DFT results

formula	symmetry	case	functional	remark	result
PdGa3	Cmcm	(100) face, 5.1 Å film	r2SCAN	-	mean distance to the nearest neighbour 2.471 Å; distance between the film's outermost nuclei 3.356 Å; shortest distance between two atoms 2.423 Å
La4Cu8Ge2Sb5P	I-42m	-	PBEsol	-	formation energy -0.6 eV per atom
wolframite-type InVO4	P2/c	P substituting for O (2-fold site), 3.12% P	r2SCAN	doubtful: the cells may differ in a second way, such as a distortion that only some of them made, so their differences needn't come from the stated change	lattice constant a 4.843 Å; lattice constant b 5.824 Å; lattice constant c 5.070 Å; change in volume per atom 7.168 %
La2Rh3PdSn2	P3m1	-	OFR2	-	density of states within about 0.4 eV of the Fermi level 0.594 states/eV per atom